Calculated properties

crystal & space group & system & theory & result \\
\hline
Ti3TaGa2N2 & #156 & - & PBEsol+DMFT at 600 K with a fixed double counting, paramagnetic & DMFT spectral gap in the paramagnetic state 0.0 eV; DMFT mass enhancement 1.15; electronic specific heat coefficient γ per formula unit from dynamical mean-field theory 9.3 mJ/(mol K²); largest DMFT instantaneous local moment m_inst along the spin quantisation axis 1.56 μB; maximum persistent local magnetic moment along one axis in the paramagnetic state (DMFT) 0.13 μB \\
OsGe2 & #12 & - & DFT-r2SCAN & magnetization M 0.00 μB per atom \\
TiRhSb & #129 & - & r²SCANh & theoretical E_g 0.00 eV \\
BaSrYBiO6 & #216 & - & DFT-r2SCAN & mean atomic volume 15.6 Å³ per atom \\
Y2TiWO8 & #5 & gap: HSE06, wavelength: 589, thickness: 500 & r²SCAN with independent particles and HSE06's gap & polarization anisotropy of the absorption onset 0.05 eV; absorption coefficient at 589 nm 0.00 per μm; photovoltaic efficiency limit for an absorber thickness of 500 nm 0.0 %; independent-particle electronic dielectric constant 4.49; V-number 30.9 \\
BaAg2MnV2O8 & #147 & transition: either & HSE06 fit to orders & magnetic ordering temperature T_ord in the mean-field approximation (energy-mapping method, HSE06) 3.0 K; Curie-Weiss temperature from HSE06 energy mapping 3 K; magnon band width W_mag (HSE06 fit to spin configurations) 0.000 meV \\
NbVO4 & Pbcn & - & DFT-HSE06 & magnetization M 0.17 μB per atom \\
stibioclaudetite (SbAsO3) & - & - & DFT-HSE06 & theoretical E_g 4.50 eV \\